Calculated properties

r²SCAN+rVV10 run on amorphous Si2N2O with surface densities of 1.7 NH2, 3.4 OH and 3.4 NH per nm², C atom (in C2HF3O2; bonded to 3 F and C) of reacted CF3COOH (inserted into a surface Si-N bond), coverage 0.85 per nm² (remark: one small patch, and a learned potential made the glass; the surface is metastable, as it has a lower form; other products may be lower) finished: shortest C–F bond length = 1.33 Å, longest C–F bond = 1.35 Å, bond distance R(C–C) = 1.58 Å, height relative to the topmost heavy atom of the surface before adsorption = 0.9 Å
r²SCAN+rVV10 run on monoclinic ZrO2(-111) hydroxylated to 4.5 bridged OH groups/nm², C atom (bonded to 2 F and 2 C; one of 4 alike) of intact adsorbed octafluorocyclobutane, coverage 0.75 per nm² finished: shortest C–F bond length = 1.33 Å, longest C–F bond = 1.34 Å, bond distance R(C–C) = 1.57 Å, height relative to the topmost heavy atom of the surface before adsorption = 3.3 Å